formula	space group	case	method	remark	result
reaction H$_{2}$O + SiH(OH)$_{2}$(GeH$_{3}$) → Si(OH)$_{3}$(GeH$_{3}$) + H$_{2}$ in aqueous solution	-	undissociated molecules at 1 mol/L in pure water, no explicit solvent	r2SCAN-D4/SMD//B3LYP-D4	checked against only a few measurements	reaction free energy at 25 °C -96.7 kJ/mol
wurtzite GaN doped with 8.33% Gd on the cation sites	-	(0001) film at +1% biaxial strain, one quasi-random Ga44Gd4N48 cell, uniform polarization reversal through the layered hexagonal structure	r2SCAN	-	spontaneous polarisation along c, taken as half the switched charge 122.6 μC cm⁻²
gas-phase reaction Cr(CO)5(PF3) → Cr(CO)4(PF3) + CO	-	-	CCSD(T)//PBE0-D3(BJ)	-	DH_298 (bond dissociation enthalpy) 183.6 kJ/mol
(101) surface of α-cristobalite SiO$_{2}$ with a single-silanol density of 4.9 nm⁻²	-	etch step (*O)2SiF2 + CH2F2(g) → (*O)SiF3 + *OCH2F (CH2F2 breaking the Si-O back bond; once the site has reacted with 1 HF), 1.63 nm² cell	transition-state theory on HSE06-D3(BJ)//r2SCAN+rVV10	r2SCAN+rVV10 missed its lab check on barriers	log10 of the forward rate per vacant site (s⁻¹) from the gas at a reactant partial pressure of 1 Torr and 25 °C -36.8; log10 of the forward rate per vacant site (s⁻¹) from the gas at a reactant partial pressure of 1 Torr and 250 °C -20.5; log10 of the forward rate per vacant site (s⁻¹) from the gas at a reactant partial pressure of 1 Torr and 600 °C -11.5; log10 of the rate constant in s⁻¹ for reaction from the adsorbed state at 25 °C -30.7; log10 of the rate constant in s⁻¹ for reaction from the adsorbed state at 250 °C -12.7; log10 of the rate constant in s⁻¹ for reaction from the adsorbed state at 600 °C -3.0
monoclinic HfO2	P21/c	interstitial Ni, charge +3, spin 1/2, about C1 symmetry, nucleus: O with 1 Ni at 1.83 Å and 3 Hf at 2.18 to 2.22 Å, 1.83 Å from the atom with the most spin, the higher in isotropic coupling's size of 2 such	PBEsol on HSE06 geometries	-	isotropic hyperfine parameter a for ¹⁷O -2.12 MHz; electron–nuclear dipolar coupling constant T for ¹⁷O (A∥ = A$_{iso}$ + 2T) 1.44 MHz; electric quadrupole interaction constant eQV_zz/h of O-17 -5.67 MHz; atomic spin population (Voronoi partitioning) 0.003 electrons
pristine p(2×2)-reconstructed Si(100) with buckled dimers	-	surface Si atom (bonded to 3 Si, and to C of the adsorbate; 0.5 Å below the adsorbate-free surface's top heavy atom) beside intact adsorbed Mo(CO)6, coverage 0.85 per nm²	r2SCAN on r2SCAN+rVV10 geometries	at best metastable, as a reacted form is lower	Bader effective charge of silicon in the ground state 0.46 e; final-state Bader charge of Si, including the core-hole charge -0.87 e
gaseous WSF3	-	name: trifluorosulfidotungsten	binary-encounter-Bethe (BEB) theory on Hartree-Fock orbitals with an ωB97M-V threshold	not checked against measurements; Hartree-Fock's electronic state may differ from DFT's	total electron impact ionisation cross-section at 70 eV 9.30 Å²; total electron impact ionisation cross-section at 100 eV 9.53 Å²; total electron impact ionisation cross-section at 200 eV 8.22 Å²; total electron impact ionisation cross-section at 500 eV 5.20 Å²; total electron impact ionisation cross-section at 1000 eV 3.26 Å²
gas-phase reaction Rh(EtCp)(cod) → Rh(cyclo[C(CH2)CHCHCHCH])(cod) + CH3	-	cod: 1,5-cyclooctadiene	rev-vdW-DF2//PBE0-D3(BJ)	not checked against measurements	enthalpy change for the reaction at 298 K 311.8 kJ/mol
Ru(Me-amd)2 adsorbed on Al-terminated RuAl(100)	-	Me-amd: N,N'-dimethylacetamidinate	rev-vdW-DF2	-	nearest surface Al distance from adsorbate Ru 2.81 Å; nearest surface Al distance from adsorbate N 2.00 Å; adsorbate Ru–N bond length 2.15 Å; longest intra-adsorbate C-N bond length 1.47 Å; adsorbate Ru–C bond length 2.07 Å; d(C–C) in the adsorbate 1.50 Å
polar orthorhombic (Pca21) Hf0.5Zr0.5O2 with Ce on 12.5% of the cation sites	-	stress-free, one quasi-random Hf14Zr14Ce4O64 cell	HSE06	not checked against measurements	lattice parameter a 5.295 Å; unit-cell parameter b 5.095 Å; unit-cell dimension along the c axis 5.126 Å
amorphous InGaZnO_x (In/Ga/Zn molar ratio 4/1/1)	-	O atom (bonded to 4 In; 2.97 Å from the defect) at an O vacancy (charge 0; the missing O was bonded to 3 In and 1 Zn; nearest metals Zn at 1.9 Å, In at 2.0 Å, In at 2.1 Å, In at 2.3 Å and In at 3.7 Å)	LAK on r2SCAN geometries	such values missed their lab check; a learned potential made the glass; it may ionize in a larger cell	¹⁷O quadrupolar coupling constant C_Q 1.81 MHz
gaseous NFBr⁺	-	cation of: bromofluoronitrogen	ωB97M-V//ωB97X-D3(BJ)	-	spin multiplicity of the lowest electronic state 1